| crystal | system | theory | result |
|---|---|---|---|
| Be–Rh pair (neutral atoms, isolated) | lowest electronic state found | scalar-relativistic r2SCAN | highest occupied orbital energy (1.5 Å apart) -5.34 eV; highest occupied orbital energy (1.6 Å apart) -5.18 eV |
| Pd–Xe pair (neutral atoms, isolated) | lowest electronic state found | scalar-relativistic r2SCAN | highest occupied orbital energy (0.35 Å apart) -5.21 eV; highest occupied orbital energy (0.4 Å apart) -5.19 eV; highest occupied orbital energy (0.45 Å apart) -5.26 eV; highest occupied orbital energy (0.5 Å apart) -4.49 eV; highest occupied orbital energy (0.6 Å apart) -4.63 eV; highest occupied orbital energy (0.7 Å apart) -2.95 eV |
| Ar–Cu pair (neutral atoms, isolated) | lowest electronic state found | scalar-relativistic r2SCAN | highest occupied orbital energy (1.1 Å apart) -3.80 eV; highest occupied orbital energy (1.2 Å apart) -3.82 eV; highest occupied orbital energy (1.3 Å apart) -3.82 eV; highest occupied orbital energy (1.4 Å apart) -3.81 eV; highest occupied orbital energy (1.5 Å apart) -3.81 eV; highest occupied orbital energy (1.6 Å apart) -3.84 eV |
| H–C pair (neutral atoms, isolated) | lowest electronic state found | scalar-relativistic r2SCAN | highest occupied orbital energy (0.6 Å apart) -6.84 eV; highest occupied orbital energy (0.7 Å apart) -6.76 eV; highest occupied orbital energy (0.8 Å apart) -6.70 eV; highest occupied orbital energy (0.9 Å apart) -6.45 eV |
| Sc–Se pair (neutral atoms, isolated) | lowest electronic state found | scalar-relativistic r2SCAN | highest occupied orbital energy (0.6 Å apart) -4.19 eV; highest occupied orbital energy (0.7 Å apart) -4.72 eV; highest occupied orbital energy (0.8 Å apart) -3.50 eV; highest occupied orbital energy (0.9 Å apart) -2.33 eV; highest occupied orbital energy (1 Å apart) -3.30 eV; highest occupied orbital energy (1.1 Å apart) -3.16 eV |
| an isolated pair of neutral Be and Ir atoms | lowest electronic state found | scalar-relativistic r2SCAN | highest occupied orbital energy (0.15 Å apart) -3.07 eV; highest occupied orbital energy (0.2 Å apart) -3.11 eV; highest occupied orbital energy (0.25 Å apart) -3.13 eV; highest occupied orbital energy (0.3 Å apart) -3.18 eV; highest occupied orbital energy (0.35 Å apart) -3.27 eV; highest occupied orbital energy (0.4 Å apart) -3.39 eV |
| Mo–Cs pair (neutral atoms, isolated) | lowest electronic state found | scalar-relativistic r2SCAN | highest occupied orbital energy (0.8 Å apart) -3.87 eV; highest occupied orbital energy (0.9 Å apart) -4.15 eV; highest occupied orbital energy (1 Å apart) -4.28 eV; highest occupied orbital energy (1.1 Å apart) -4.56 eV; highest occupied orbital energy (1.2 Å apart) -4.35 eV; highest occupied orbital energy (1.3 Å apart) -4.54 eV |
| an isolated pair of neutral N and Zn atoms | lowest electronic state found | scalar-relativistic r2SCAN | highest occupied orbital energy (1.5 Å apart) -5.43 eV; highest occupied orbital energy (1.6 Å apart) -5.22 eV; highest occupied orbital energy (1.8 Å apart) -5.35 eV; highest occupied orbital energy (2 Å apart) -5.55 eV |
| Li–Lu pair (neutral atoms, isolated) | lowest electronic state found | scalar-relativistic r2SCAN | highest occupied orbital energy (0.4 Å apart) -4.33 eV; highest occupied orbital energy (0.45 Å apart) -4.47 eV; highest occupied orbital energy (0.5 Å apart) -4.62 eV; highest occupied orbital energy (0.6 Å apart) -4.80 eV; highest occupied orbital energy (0.7 Å apart) -4.56 eV; highest occupied orbital energy (0.8 Å apart) -4.40 eV |
| Ar–Ru pair (neutral atoms, isolated) | lowest electronic state found | scalar-relativistic r2SCAN | highest occupied orbital energy (1.2 Å apart) -5.21 eV; highest occupied orbital energy (1.3 Å apart) -5.20 eV; highest occupied orbital energy (1.4 Å apart) -4.60 eV; highest occupied orbital energy (1.5 Å apart) -4.16 eV; highest occupied orbital energy (1.6 Å apart) -4.26 eV; highest occupied orbital energy (1.8 Å apart) -4.05 eV |
| Rb–Ta pair (neutral atoms, isolated) | lowest electronic state found | scalar-relativistic r2SCAN | highest occupied orbital energy (1.4 Å apart) -3.86 eV; highest occupied orbital energy (1.5 Å apart) -3.79 eV; highest occupied orbital energy (1.6 Å apart) -3.49 eV; highest occupied orbital energy (1.8 Å apart) -3.07 eV; highest occupied orbital energy (2 Å apart) -2.93 eV; highest occupied orbital energy (2.2 Å apart) -2.94 eV |
| an isolated pair of neutral Ar and La atoms | lowest electronic state found | scalar-relativistic r2SCAN | highest occupied orbital energy (0.6 Å apart) -2.54 eV; highest occupied orbital energy (0.7 Å apart) -2.64 eV; highest occupied orbital energy (0.8 Å apart) -3.71 eV; highest occupied orbital energy (0.9 Å apart) -3.02 eV; highest occupied orbital energy (1 Å apart) -2.92 eV; highest occupied orbital energy (1.1 Å apart) -3.39 eV |
| Ne–Kr pair (neutral atoms, isolated) | lowest electronic state found | scalar-relativistic r2SCAN | highest occupied orbital energy (0.45 Å apart) -4.54 eV; highest occupied orbital energy (0.5 Å apart) -4.60 eV; highest occupied orbital energy (0.6 Å apart) -4.29 eV; highest occupied orbital energy (0.7 Å apart) -4.05 eV; highest occupied orbital energy (0.8 Å apart) -3.91 eV; highest occupied orbital energy (0.9 Å apart) -3.80 eV |
| Tl–Tl pair (neutral atoms, isolated) | lowest electronic state found | scalar-relativistic r2SCAN | highest occupied orbital energy (0.45 Å apart) -4.52 eV; highest occupied orbital energy (0.5 Å apart) -3.34 eV; highest occupied orbital energy (0.6 Å apart) -2.99 eV; highest occupied orbital energy (0.7 Å apart) -3.78 eV; highest occupied orbital energy (0.8 Å apart) -4.58 eV; highest occupied orbital energy (0.9 Å apart) -6.04 eV |
| Ca–Ru pair (neutral atoms, isolated) | lowest electronic state found | scalar-relativistic r2SCAN | highest occupied orbital energy (2 Å apart) -3.68 eV |
| P–Bi pair (neutral atoms, isolated) | lowest electronic state found | scalar-relativistic r2SCAN | highest occupied orbital energy (2.2 Å apart) -6.42 eV |
| Na–Br pair (neutral atoms, isolated) | lowest electronic state found | scalar-relativistic r2SCAN | highest occupied orbital energy (1.8 Å apart) -5.64 eV; highest occupied orbital energy (2 Å apart) -5.90 eV |
| He–Pb pair (neutral atoms, isolated) | lowest electronic state found | scalar-relativistic r2SCAN | highest occupied orbital energy (0.8 Å apart) -5.47 eV; highest occupied orbital energy (0.9 Å apart) -5.17 eV; highest occupied orbital energy (1 Å apart) -4.92 eV; highest occupied orbital energy (1.1 Å apart) -4.73 eV; highest occupied orbital energy (1.2 Å apart) -4.59 eV; highest occupied orbital energy (1.3 Å apart) -4.47 eV |
| an isolated pair of neutral Mg and K atoms | lowest electronic state found | scalar-relativistic r2SCAN | highest occupied orbital energy (0.4 Å apart) -5.81 eV; highest occupied orbital energy (0.45 Å apart) -5.31 eV; highest occupied orbital energy (0.5 Å apart) -4.64 eV; highest occupied orbital energy (0.6 Å apart) -3.11 eV; highest occupied orbital energy (0.7 Å apart) -4.07 eV; highest occupied orbital energy (0.8 Å apart) -3.55 eV |
| Mg–Nb pair (neutral atoms, isolated) | lowest electronic state found | scalar-relativistic r2SCAN | highest occupied orbital energy (1.1 Å apart) -2.97 eV; highest occupied orbital energy (1.2 Å apart) -2.88 eV; highest occupied orbital energy (1.3 Å apart) -3.14 eV; highest occupied orbital energy (1.4 Å apart) -3.34 eV; highest occupied orbital energy (1.5 Å apart) -3.89 eV; highest occupied orbital energy (1.6 Å apart) -3.69 eV |
| an isolated pair of neutral Ne and Os atoms | lowest electronic state found | scalar-relativistic r2SCAN | highest occupied orbital energy (2 Å apart) -4.64 eV; highest occupied orbital energy (2.2 Å apart) -4.67 eV; highest occupied orbital energy (2.4 Å apart) -4.74 eV; highest occupied orbital energy (2.6 Å apart) -4.81 eV; highest occupied orbital energy (2.8 Å apart) -4.88 eV; highest occupied orbital energy (3 Å apart) -4.93 eV |
| Li–Cd pair (neutral atoms, isolated) | lowest electronic state found | scalar-relativistic r2SCAN | highest occupied orbital energy (0.35 Å apart) -4.33 eV; highest occupied orbital energy (0.4 Å apart) -4.39 eV; highest occupied orbital energy (0.45 Å apart) -4.45 eV; highest occupied orbital energy (0.5 Å apart) -4.50 eV; highest occupied orbital energy (0.6 Å apart) -4.47 eV; highest occupied orbital energy (0.7 Å apart) -4.26 eV |
| He–In pair (neutral atoms, isolated) | lowest electronic state found | scalar-relativistic r2SCAN | highest occupied orbital energy (1.3 Å apart) -3.41 eV; highest occupied orbital energy (1.4 Å apart) -3.32 eV; highest occupied orbital energy (1.5 Å apart) -3.24 eV; highest occupied orbital energy (1.6 Å apart) -3.18 eV; highest occupied orbital energy (1.8 Å apart) -3.10 eV; highest occupied orbital energy (2 Å apart) -3.05 eV |
| Co–Cd pair (neutral atoms, isolated) | lowest electronic state found | scalar-relativistic r2SCAN | highest occupied orbital energy (0.3 Å apart) -5.99 eV; highest occupied orbital energy (0.35 Å apart) -2.01 eV; highest occupied orbital energy (0.4 Å apart) -5.72 eV; highest occupied orbital energy (0.45 Å apart) -4.96 eV; highest occupied orbital energy (0.5 Å apart) -5.61 eV; highest occupied orbital energy (0.6 Å apart) -5.16 eV |